Computed values

delafossite CuAlO₂ [R3̄m], temperature: 300 by Boltzmann equation in r²SCAN+U → average frequency-normalised phonon broadening at 300 K from r2SCAN+U Boltzmann transport calculations 1.82 %, relative contribution of phonon coherences to the lattice thermal conductivity at 300 K (BTE, r2SCAN+U) 0.29 %